Simulation summary

Task: estimate the TASK result for a V_N–H pair near the Si3N4/GaN heterointerface on the polar faces (3.9 Å inside GaN from interface 1, Si3N4/GaN on the (0001) Ga face) (remark: one site in one model; one charge is only metastable; the same calculation in HSE06 missed its lab check).
Answer: transition level above valence band of GaN (0/-1) 3.39 eV

Task: estimate the TASK result for C on Ga's site with added H near the interface of Al2O3 on GaN(0001) (1.3 Å inside GaN from interface 1, Al2O3/GaN on the (0001) Ga face) (remark: one site in one model; a metastable level in HSE06; the passivant doesn't stay bonded at the defect; its depth differs with its charge; the same calculation in HSE06 missed its lab check).
Answer: transition level above valence band of GaN (+2/+1) 2.06 eV